DFT results

According to r2SCAN+D3(BJ), 2H-WSe2 (space group P63/mmc) (+0.5% uniaxial strain along [11-20]) has a lattice constant a of 3.301 Å, a unit-cell parameter c of 13.06 Å, a theoretical density of 9.182 g/cm^3, a mean nearest-neighbour (NN) spacing of 2.529 Å, a minimum first-shell distance around W of 2.529 Å and a maximum distance from W to its first-shell neighbors of 2.533 Å. Experiment gives unstrained WSe2 (2H, P63/mmc) a density of 9.4 g/cm³. Experiment gives unstrained WSe2 (hexagonal, P63/mmc) a = 3.29, c = 12.95 Å. According to r2SCAN+D3(BJ), MgAcGeBr (space group R-3m) (at 0.5 GPa) has a lattice constant a of 4.541 Å, a unit-cell parameter c of 40.47 Å, a theoretical density of 5.567 g/cm^3, a mean nearest-neighbour (NN) spacing of 2.955 Å, a minimum first-shell distance around Mg of 2.747 Å and a maximum distance from Mg to its first-shell neighbors of 2.778 Å. At the r²SCAN level, delafossite YCuO2 (space group R-3m) shows a lattice constant a of 3.533 Å, a unit-cell parameter c of 17.00 Å, a theoretical density of 5.001 g/cm^3 and a mean nearest-neighbour (NN) spacing of 1.927 Å. In experiments on YCuO2 (R-3m), a = 3.533, c = 17.136 Å (delafossite). According to r²SCAN, orthorhombic Ti₂NbAl₃ (space group Cmmm) has a lattice constant a of 3.978 Å, a unit-cell parameter b of 11.94 Å, a unit-cell parameter c of 4.093 Å, a theoretical density of 4.605 g/cm^3 and a mean nearest-neighbour (NN) spacing of 2.807 Å.